Crystal & Space group & Case & Functional & Remark & Result \\
\hline
niggliite (SnPt) & - & Si dopant on a Pt site (Si_Pt), substitution level 1/16 & r2SCAN+SOC & doubtful & energy of substitution 2.2 eV \\
Mg6YAg4 & P-6m2 & neutral Ag vacancy (9-fold site), 33-atom cell & DFT (LDA) & doubtful: the cell isn't fully relaxed & density of states N(E) averaged over approximately E_F ± 0.4 eV 0.412 states/eV per atom \\
Ru7Nb6Ta & C2/m & - & PET-OMat-S (machine-learned potential) & - & volume 16 Å³ per atom \\
Mg2Zr2PdAuIn2 & P-4m2 & - & hybrid DFT (HSE06) & - & calculated bandgap energy 0.0 eV \\
tau-MnAl & P4/mmm & As substituting for Al, 1 in 16 & DFT (r2SCAN) & doubtful & net spin magnetic moment per cell 42.74 μB \\
MnCoSi2 & C2/m & - & DFT (PBEsol) & - & density of states N(E) averaged over approximately E_F ± 0.4 eV 0.387 states/eV per atom; G_VRH 120.6 GPa; aggregate Young's modulus Y (VRH) 311.9 GPa; Hill-averaged Poisson ratio 0.294; longitudinal acoustic velocity (polycrystalline average) 7.789 km s⁻¹; shear sound speed (polycrystalline) 4.210 km s⁻¹ \\
NiTeO2 & R-3m & - & DFT (r2SCAN) & - & lattice parameter a 3.146 angstrom; unit cell dimension c 18.49 angstrom \\
MoNb2Ta2Se10 & R3m & - & SOGGA & - & density of states N(E) averaged over approximately E_F ± 0.4 eV 0.575 states/eV per atom \\
AuKRbSb & P21/m & neutral Rb vacancy (V_Rb), relative to the pure elements, supercell of 32 atoms & hybrid DFT (HSE06) & doubtful: it includes the strain energy of another functional's geometry & energy of formation 1.5 eV \\
Zn2GeSiP4 & I-4 & B substituting for Si, 1 in 4 & SCAN & - & calculated largest gap near E_F 1.377 eV; calculated occupied-unoccupied gap 0.000 eV \\
Mn2Zn5Ga & Pbam & neutral H interstitial, 32-atom cell & DFT (r2SCAN) & - & maximum atomic displacement in the host lattice 0.135 angstrom \\
Cu2AgLi3P2S8 & C2 & - & DFT (PBEsol) & - & enthalpy of mixing ΔH_mix from the Aem2 end members Ag2CuPS4 and Li2CuPS4 -2.114 meV/atom \\
PtLa2Ba & R-3m & - & hybrid DFT (HSE06) & - & calculated bandgap energy 0.0 eV \\
Mg3Sc4Rh & P4/mmm & neutral Sc vacancy (13-fold site), 32-atom cell & r2SCAN+D3(BJ)-ATM & doubtful & net spin magnetic moment per cell 2.817 μB \\
KAsF6 & C2/m & (001) facet, 12.6 Å thick film & hybrid DFT (HSE06) & - & calculated smallest direct gap 8.325 eV \\
IrCuS2 & R-3m & (11-20) facet, 14.3 Å thick film & HSE12s & - & EA 4.6 eV \\
vacancy-ordered double perovskite Cs2TeBr6 & - & neutral Br vacancy (V_Br), relative to the pure elements, supercell of 36 atoms & DFT (LDA) & doubtful: it includes the strain energy of another functional's geometry & energy of formation 2.1 eV \\
ordered Cs0.5K0.5AsF4 & C2 & - & DFT (PBEsol) & - & median ħω of optical transitions 10.74 eV; enthalpy of mixing ΔH_mix from the C2 end members CsAsF4 and KAsF4 0.276 meV/atom \\
BiLa2Te & I41/amd & - & hybrid DFT (HSE06) & doubtful: it includes the strain energy of another functional's geometry & formation enthalpy -1.6 eV per atom \\
AuPd3Te8 & C2/m & Cu dopant on an Au site (Cu_Au), substitution level 1/4 & HISS & - & density of states N(E) averaged over approximately E_F ± 0.4 eV 0.325 states/eV per atom \\
Zr2TiNi9 & P4/mmm & neutral Zr-on-Ni antisite (site 3 of 4), 48-atom cell, from the pure elements & TM & doubtful: it includes the strain energy of another functional's geometry & energy of formation 2.3 eV \\
ZnAu2Sc & Fm-3m & (110) facet, 9.2 Å thick film & r2SCAN+D3(BJ)-ATM & - & work function Φ 4.1 eV \\
Hf6FeGe2 & P31m & neutral Hf interstitial, 27-atom cell, from the pure elements & DFT (r2SCAN) & - & energy of formation 3.5 eV \\
LiTlZnSe2 & P3m1 & - & OFR2 & doubtful: it includes the strain energy of another functional's geometry & formation enthalpy -0.8 eV per atom \\